DFT results

formula & space group & system & functional & remark & result \\
\hline
Ti4CN3 & R-3m, no. 166 & neutral point defect V_Ti (next to 3 C and 3 N), 32-atom cell & PBEsol & - & N(E) within ~0.4 eV of EF 0.314 states/eV per atom \\
Mo2Pt4NiSi5 & Pm, no. 6 & - & LAK & - & N(E) within ~0.4 eV of EF 0.422 states/eV per atom \\
Ta2NbN3 & P-6, no. 174 & point defect O_N, 1 in 18 & r²SCAN & - & N(E) within ~0.4 eV of EF 0.153 states/eV per atom \\
kotulskite (palladium monotelluride) & - & - & PBE & - & N(E) within ~0.4 eV of EF 0.513 states/eV per atom \\
orthorhombic chromium monoboride & - & - & PBEsol & - & N(E) within ~0.4 eV of EF 0.683 states/eV per atom \\
cuprostibite (dicopper antimonide) & - & point defect Sn_Sb, 12.5% Sn & r²SCAN & - & N(E) within ~0.4 eV of EF 0.280 states/eV per atom \\
PtCo2Ni & P3m1 & Fe substituting for Pt, 25% Fe & LDA & - & N(E) within ~0.4 eV of EF 1.056 states/eV per atom; electron spin polarization in an energy window around EF -46.86 %; total spin magnetic moment of the cell 19.06 μB; highest spin moment of any atom 2.549 μB \\
TaWSe4 & P-6m2, no. 187 & - & r²SCAN & - & N(E) within ~0.4 eV of EF 0.345 states/eV per atom \\
PdCu7 & Pmmm, no. 47 & neutral point defect V_Cu (site 1 of 4), 32-atom cell & r²SCAN & - & N(E) within ~0.4 eV of EF 0.299 states/eV per atom \\
Ba4Mg2In2Si3Ge & Fmm2 & - & PBEsol & - & N(E) within ~0.4 eV of EF 0.487 states/eV per atom; E_mix (ref. Ba2MgInGe2 and Ba2MgInSi2, both Pmm2) 1.293 meV/atom \\
CoPtNi2Si4 & P21/m & - & PBEsol & - & N(E) within ~0.4 eV of EF 0.288 states/eV per atom \\
PbRu3O8 & C2/m & - & PBEsol & - & N(E) within ~0.4 eV of EF 0.596 states/eV per atom \\
Si3Ge5 & P1 & - & PBEsol & - & N(E) within ~0.4 eV of EF 0.167 states/eV per atom \\
Pt3PdSi4 & Pm, no. 6 & point defect Fe_Pt (site 2 of 3), 1 in 12 & r²SCAN & - & N(E) within ~0.4 eV of EF 0.235 states/eV per atom \\
A15 Mo3Ir & - & - & r²SCAN & - & N(E) within ~0.4 eV of EF 1.073 states/eV per atom \\
Ti3C2Si & P63/mmc, no. 194 & point defect Al_Si, 1 in 8 & r²SCAN & - & N(E) within ~0.4 eV of EF 0.293 states/eV per atom \\
RuPd2NiGe2 & P-4m2, no. 115 & - & r²SCAN & doubtful & N(E) within ~0.4 eV of EF 0.709 states/eV per atom \\
CuTe & - & Sb substituting for Te in a sheet, 1 in 16 & PBEsol & - & N(E) within ~0.4 eV of EF 0.318 states/eV per atom \\
ZrTiSi2 & Pmn21, no. 31 & - & r²SCAN+rVV10 & - & N(E) within ~0.4 eV of EF 0.328 states/eV per atom \\
HfNbCN & R3m, no. 160 & neutral point defect V_Hf, 28-atom cell & r²SCAN & - & N(E) within ~0.4 eV of EF 0.239 states/eV per atom \\
molybdenum mononitride (MoN) & P63/mmc, no. 194 & neutral point defect B_i, 32-atom cell & PBEsol & - & N(E) within ~0.4 eV of EF 0.360 states/eV per atom \\
Si2CGe & R3m, no. 160 & point defect N_C (site 2 of 2), 1 in 8 & PBE & - & N(E) within ~0.4 eV of EF 0.220 states/eV per atom \\
CoAgAl2 & P4/mmm, no. 123 & point defect Ni_Co, under -3% of biaxial strain in the (001) plane (on the ordered crystal's own axes), 12.5% Ni & PBEsol & - & N(E) within ~0.4 eV of EF 0.409 states/eV per atom; electron spin polarization in an energy window around EF 2.51 %; highest spin moment of any atom 0.382 μB \\
La4Se3S & Pm-3m & I substituting for S, 1 in 4 & PBE & - & N(E) within ~0.4 eV of EF 0.637 states/eV per atom \\
GeSi2C3 & Cm, no. 8 & neutral point defect V_Si (site 1 of 4), 36-atom cell & LDA & - & N(E) within ~0.4 eV of EF 0.226 states/eV per atom \\
TaSnSe4 & P-3m1, no. 164 & neutral point defect V_Se (next to 3 Ta), 24-atom cell & r²SCAN+D3(BJ) & - & N(E) within ~0.4 eV of EF 0.232 states/eV per atom \\
NaCl-type indium(II) telluride & - & - & RPBE & - & N(E) within ~0.4 eV of EF 0.455 states/eV per atom \\
Ga2NAs & Cm, no. 8 & point defect Si_As (site 4 of 4), 25% Si & PBE & - & N(E) within ~0.4 eV of EF 0.122 states/eV per atom \\
Ag6InSn & P4/mmm, no. 123 & point defect Hg_In, 1 in 4 & r²SCAN+SOC & - & N(E) within ~0.4 eV of EF 0.293 states/eV per atom \\
VSn2SSe5 & - & freestanding sheet & r²SCAN & - & N(E) within ~0.4 eV of EF 0.318 states/eV per atom \\
HfVS4 & P2/m, no. 10 & - & PBE & - & N(E) within ~0.4 eV of EF 0.480 states/eV per atom; electron spin polarization in an energy window around EF 69.23 %; highest spin moment of any atom 0.985 μB \\
Hf5ZrN6 & P2/m, no. 10 & - & PBE & - & N(E) within ~0.4 eV of EF 0.300 states/eV per atom \\